{"formula": "SrCuSi", "sg": "I41md", "xc": "HSE06", "ΔH_f [eV atom⁻¹]": -0.3}
{"formula": "WTa2Pt", "sg": "P4/mmm", "case": "on the lattice of WMo2Pt", "xc": "PBEsol", "average nearest-neighbour interatomic distance [Å]": 2.768, "avg. NN distance at the Ta site (12 neighbors) [Å]": 2.781}
{"formula": "CdBeZn2O4", "sg": "I-42m", "xc": "MS0", "remark": "doubtful: it includes the strain energy of another functional's geometry", "ΔH_f [eV atom⁻¹]": -1.7}
{"formula": "Li2SrPbAs2", "sg": "P-3m1", "xc": "TASK", "hole effective mass m_h* harmonically averaged over directions [mₑ]": 0.285, "median optical transition energy [eV]": 3.280}